Calculated properties

the reaction of the silicon oxynitride model cluster Si(NHSiH3)2(OH)-OSiH3 with aqueous OH⁻ to break the Si–O bond (3 additional explicit water molecules, 1 M etchant, associative mechanism) was studied in LC-ωPBE-D3(BJ)/SMD//B3LYP-D4 (remark: this method missed its lab check), where its ΔG‡ at 25 °C (maximum rise in G from the reactants or any prior minimum) equals 45.8 kJ/mol and its log₁₀(k_TST/s⁻¹) per bond (25 °C, [etchant] = 1 M) equals 4.8.
the aqueous cleavage of the Si-O bond of Si(OH)3-OH by H3PO4 (3 further explicit waters, etchant at 1 mol/L, an alternative to the lowest path found, associative path) was studied in ωB97M-V/C-PCM//B3LYP-D4 (remark: this method missed its lab check), where its ΔG‡ at 25 °C (maximum rise in G from the reactants or any prior minimum) equals 61.9 kJ/mol.
Si–Si bond cleavage in the silicon cluster model Si(SiH3)F2-SiH3 by HF2⁻ in the presence of NH4⁺ in aqueous solution (microsolvated by 3 additional H2O, c(preassociated etchant) = 1 mol/L, associative path) was studied in ωB97M-V/SMD//B3LYP-D4 (remark: this method missed its lab check; rough, as its top isn't a saddle; B3LYP-D4 and ωB97M-V disagree, so the saddle may be misplaced), where its ΔG‡ at 25 °C (maximum rise in G from the reactants or any prior minimum) equals 62.9 kJ/mol and its log10 of the Eyring rate constant per bond (s⁻¹) at 25 °C and 1 M preassociated etchant equals 1.8.
Sn-O scission by NH3(aq) in Sn(CH3)(OH)2-OSn(OH)2CH3 (Sn-oxo resist cluster model) (microsolvated by 3 additional H2O, etchant at 1 M, associative route (new group binds the metal first), not the lowest identified) was studied in r²SCAN-D4/SMD//B3LYP-D4 (remark: this method missed its lab check; the metal has fewer neighbors than in many solids, so may react far more easily than its film; the metal may hold too few waters; ωB97M-V's barriers on metals are below measured ones; forms with a further bridge, which can be much lower, were left out), where its ΔG‡ at 25 °C (maximum rise in G from the reactants or any prior minimum) equals 26.9 kJ/mol.
the aqueous cleavage of the Si-N bond of Si(SiH3)(NH2)2-NHSiH3 (a cluster model of silicon-rich nitride) by water (helped by H3PO4) (3 additional explicit water molecules, 1 M etchant, associative mechanism) was studied in PBE0-D3(BJ)/SMD//B3LYP-D4 (remark: this method missed its lab check; probably overstates the barrier, as another protonated group would leave first; ωB97M-V's Si-N barriers are far below those from measured etch rates), where its Gibbs free energy barrier at 25 °C (largest rise from the reactants or any preceding minimum, including off-path minima) equals 50.1 kJ/mol and its log₁₀(k_TST/s⁻¹) per bond (25 °C, [etchant] = 1 M) equals 4.0.
Within ωB97M-V/SMD//B3LYP-D4, the aqueous cleavage of the Si-O bond of Si(OH)2-O in the ring Si(OH)2O(SiH2O) (a cluster model of strained SiO2) by water (extra explicit H2O: 3, medium: pure water, path: associative, not the lowest found) (remark: this method missed its lab check) is found to have a ΔG‡ at 25 °C (maximum rise in G from the reactants or any prior minimum) of 32.9 kJ/mol.
HCl attack on Ge(OH)3-OH in water with cleavage of the Ge-O bond (associative mechanism, not the lowest pathway located, 3 additional explicit waters, preformed etchant complex at 1 mol/L) was studied in r²SCAN-D4/SMD//B3LYP-D4 (remark: this method missed its lab check), where its ΔG‡ at 25 °C (maximum rise in G from the reactants or any prior minimum) equals 24.7 kJ/mol.
Within PBE0-D3(BJ)/SMD//B3LYP-D4, HCl-mediated Si–O bond scission in the SiO2 model cluster Si(OH)3-OSiH3 in water (microsolvated by 3 additional H2O, c(preassociated etchant) = 1 mol/L, associative path) (remark: this method missed its lab check) is found to have a ΔG‡ at 25 °C (maximum rise in G from the reactants or any prior minimum) of 93.4 kJ/mol and a log10 of the Eyring rate constant per bond (s⁻¹) at 25 °C and 1 M preassociated etchant of -3.6.
Within LC-ωPBE-D3(BJ)/SMD//B3LYP-D4, Si–O bond cleavage in the silicon oxynitride cluster model Si(NHSiH3)(OSiH3)(OH)-OSiH3 by HF in aqueous solution (3 extra explicit H2O, [etchant] = 1 M, associative alternative to the lowest pathway found) (remark: this method missed its lab check; a structure keeps a stray imaginary mode) is found to have a ΔG‡ at 25 °C (maximum rise in G from the reactants or any prior minimum) of 58.9 kJ/mol.
Within LC-ωPBE-D3(BJ)/SMD//B3LYP-D4, the cleavage of the Si–O bond by aqueous F⁻ in the Si(OSiH3)3-OSiH3 cluster model of SiO2 (3 additional explicit water molecules, 1 M etchant, associative mechanism) (remark: this method missed its lab check) is found to have a ΔG‡ at 25 °C (maximum rise in G from the reactants or any prior minimum) of 89.7 kJ/mol and a log₁₀(k_TST/s⁻¹) per bond (25 °C, [etchant] = 1 M) of -2.9.
Within DLPNO-CCSD(T)/CBS//B3LYP-D4 plus ωB97M-V/SMD solvation, the aqueous cleavage of the Si-O bond of SiF2-O in the ring SiF2O(SiH2O) (a cluster model of strained SiO2) by F⁻ (3 extra explicit H2O, [etchant] = 1 M, associative alternative to the lowest pathway found) (remark: this method missed its lab check; rough, as a constrained structure stands in for a saddle) is found to have a ΔG‡ at 25 °C (maximum rise in G from the reactants or any prior minimum) of 57.8 kJ/mol.
the reaction in which OH⁻ cleaves the Si–O bond of the borosilicate glass model fragment Si(OH)3-OB(OH)2 in an aqueous medium (3 additional explicit water molecules, 1 M etchant, associative mechanism) was studied in PBE0-D3(BJ)/SMD//B3LYP-D4 (remark: this method missed its lab check), where its ΔG‡ at 25 °C (maximum rise in G from the reactants or any prior minimum) equals 60.1 kJ/mol and its log₁₀(k_TST/s⁻¹) per bond (25 °C, [etchant] = 1 M) equals 2.3.
Within ωB97M-V/SMD//B3LYP-D4, H3PO4-induced Hf–N bond rupture in the oxidized hafnium nitride surface model Hf(OH)3-NHHf(OH)3 under aqueous conditions (3 extra explicit H2O, [etchant] = 1 M, incoming ligand coordinates to the metal first) (remark: this method missed its lab check; rough, as its top isn't a saddle; the metal has fewer neighbors than in many solids, so may react far more easily than its film; the metal may hold too few waters; ωB97M-V's barriers on metals are below measured ones; forms with a further bridge, which can be much lower, were left out) is found to have a ΔG‡ at 25 °C (maximum rise in G from the reactants or any prior minimum) of 67.6 kJ/mol and a log₁₀(k_TST/s⁻¹) per bond (25 °C, [etchant] = 1 M) of 1.0.
Within r²SCAN-D4/SMD//B3LYP-D4, Al–O bond rupture by aqueous H3PO4 attack on aluminum silicate modeled as the [Al(OH)3–OSi(OH)3]⁻ cluster (3 extra explicit H2O, [etchant] = 1 M, incoming ligand coordinates to the metal first) (remark: this method missed its lab check; the metal has fewer neighbors than in many solids, so may react far more easily than its film; the metal may hold too few waters; ωB97M-V's barriers on metals are below measured ones; forms with a further bridge, which can be much lower, were left out) is found to have a ΔG‡ at 25 °C (maximum rise in G from the reactants or any prior minimum) of 44.0 kJ/mol and a log₁₀(k_TST/s⁻¹) per bond (25 °C, [etchant] = 1 M) of 5.1.
aqueous-phase oxidation of the germanium–hydrogen bond in Ge(OH)3-H by peroxyacetic acid (with 3 extra explicit solvent waters and 1 molar etchant, an alternative (concerted oxidation) to the lowest-lying pathway found) was studied in LC-ωPBE-D3(BJ)/SMD//B3LYP-D4 (remark: this method missed its lab check; ωB97M-V's barriers for Ge and SiGe are far above those from measured etch rates), where its ΔG‡ at 25 °C (maximum rise in G from the reactants or any prior minimum) equals 170.0 kJ/mol.
Within ωB97M-V/SMD//B3LYP-D4, the aqueous cleavage of the Si-O bond of SiF2-O in the ring SiF2O(SiH2O)3 (a cluster model of SiO2) by water (helped by H3PO4) (3 additional explicit water molecules, 1 M etchant, associative mechanism) (remark: this method missed its lab check) is found to have a ΔG‡ at 25 °C (maximum rise in G from the reactants or any prior minimum) of 53.4 kJ/mol, a log₁₀(k_TST/s⁻¹) per bond (25 °C, [etchant] = 1 M) of 3.4 and a log k2 (Eyring, per bond, k2 in M⁻¹ s⁻¹, 25 °C, infinite dilution) of 3.4.